First-principles data

We ran r²SCAN on w-BN in P63mc (at 600 K) and found that its lattice thermal conductivity (a) is 320 W/(m K), its lattice thermal conductivity (b) is 320 W/(m K) and its lattice thermal conductivity (c) is 310 W/(m K).
When Sb1 Sc1 Se3 in R3m, rhombohedral is calculated with r2SCAN and r2SCAN+rVV10 (remark: signs depend on the cell's orientation), the Pockels coefficient (r33) is 18.7 pm/V, the Pockels coefficient (r22) is -13.6 pm/V, the Pockels coefficient (r51) is -9.44 pm/V and the Pockels coefficient (r13) is -0.87 pm/V.
We ran r²SCAN on Mo3Te4 in R-3 (at 300 K) (remark: metallic, and in good metals electrons carry most of the heat; the lattice part leaves out scattering by electrons, so may be too high) and found that its lattice thermal conductivity within one 100 nm grain (a) is 2.2 W/(m K), its lattice thermal conductivity within one 100 nm grain (b) is 2.2 W/(m K) and its lattice thermal conductivity within one 100 nm grain (c) is 2.1 W/(m K).
We ran HSE06 on n-type conduction in C1 Rh3 Tm1 in Pm$\bar{3}$m, cubic and found that its highest power factor over relaxation time (300 K) is 1.3 ×10¹⁰ W/(m K² s), its highest power factor over relaxation time (600 K) is 4.5 ×10¹⁰ W/(m K² s) and its highest power factor over relaxation time (900 K) is 6.9 ×10¹⁰ W/(m K² s).